C14 Laves phase NbFe2 [P63/mmc] was studied in PET-OMat-S (machine-learned potential), where its volume equals 13.1 Å³ per atom.
Within LAK, antifluorite Rb2S [Fm-3m] is found to have a calculated smallest direct gap of 2.623 eV.
Within B3LYP, monoclinic In8P3As2Sb3 [Pm] ((100) biaxial strain, ε = +3%) (remark: doubtful) is found to have a calculated band gap of 0.57 eV.
trigonal Ga3N2As [P3m1] was studied in r2SCAN meta-GGA, where its density of states within about 0.4 eV of the Fermi level equals 0.099 states/eV per atom.
A 2D slab of HfSnS2Se2 (in-plane uniaxial ε = -1%, ⊥ shortest lattice translation) was studied in MS2 (remark: doubtful), where its ionization potential equals 6.27 eV.
hexagonal Pd4GeTi [P-6m2] (at 3 gigapascals) was studied in MACE-MPA-0 (machine-learned potential), where its volume equals 15.1 Å³ per atom.
Within PBE+D3(BJ), hexagonal TaMoS4 [P-6m2] ((0001) biaxial strain, ε = +2%) is found to have a strain normal to the (0001) plane of -0.501 %.
Within rev-vdW-DF2, NaPO3 [R3m] (on the lattice of AgPO3) is found to have a mean distance to the nearest neighbour of 1.657 Å and a mean distance from the Na site to its 3 nearest neighbours of 2.325 Å.
Within DFT (PBE), tetragonal Y2Co2Hg [P4/mbm] is found to have a volume of 19.9 Å³ per atom.
Ba4SrZr5O15 [Cmmm] was studied in rigid-ion Morse (force field), where its volume equals 14.7 Å³ per atom.
Within DFT (PBE), orthorhombic Mn2PtPd3Ni6 [Pmm2] is found to have a volume of 12.9 Å³ per atom.
Within HSE06 hybrid DFT, a 2D slab of YTe2I2 is found to have a calculated band gap of 1.70 eV.
hexagonal TaW4CN4 [P-6m2] ((0001) biaxial strain, ε = +3%) was studied in DFT (PBE), where its energy relative to the unstrained cell equals 37.37 meV/atom and its mean in-plane stress, positive in tension equals 18.37 GPa.
Within rSCAN, Hf2Si4C3Ge3 [P3m1] (remark: doubtful: it includes the strain energy of another functional's geometry) is found to have a formation energy of 0.13 eV per atom.
orthorhombic CaMnSnO4 [Imma] (+2% axial strain in the [100] direction) was studied in DFT-LDA, where its calculated band gap equals 0.00 eV.
Hf3Co4Ni2Si6 [F222] (+0.5% biaxial strain in the (001) plane) was studied in DFT (PBE), where its calculated band gap equals 0.00 eV.
Within DFT (PBEsol), monoclinic NiFe [C2/m] is found to have a density of states within about 0.2 eV of the Fermi level of 0.933 states/eV per atom, a mean Fermi velocity of 2.651 10⁵ m/s, a spin polarisation near the Fermi level of -55.30 % and a largest spin moment on one atom of 2.506 μB. Experiment gives Fe0.5Ni0.5 (alloy, Fm-3m) an ordered moment of 2.54 μB (single crystal, for Fe, 300 K, disordered, neutron scattering).
rhombohedral zinc silicon nitride [R3m] was studied in GW (G0W0 from PBE), where its calculated smallest direct gap equals 1.778 eV.
Within HSE06@PBE, a 2D slab of ordered WS1.5Se0.5 (uniaxial strain of +3% parallel to the shortest primitive vector, no Poisson relaxation) is found to have a calculated band gap of 2.29 eV.
tetragonal Ba3VO4F [I4/mcm] was studied in PBE+U, where its largest spin moment on one atom equals 1.820 μB.
Ca2Ge [Fm-3m] was studied in GW (G0W0 from PBE), where its calculated band gap equals 1.13 eV.
hexagonal HfMoN2 [P-6m2] was studied in r2SCAN meta-GGA, where its density equals 9.994 g/cm³, its mean distance to the nearest neighbour equals 2.087 Å, its lattice constant a equals 3.615 Å, its lattice constant c equals 4.439 Å and its mean distance from the Hf site to its 4 nearest neighbours equals 2.120 Å.
Within AM05, rhombohedral PbSnPBi [R3m] is found to have a density of states within about 0.2 eV of the Fermi level of 0.382 states/eV per atom and a mean Fermi velocity of 7.168 10⁵ m/s.
trigonal Na13AgNi2O9 [P3] was studied in PBE+U, where its net magnetic moment equals 0.16 μB per atom.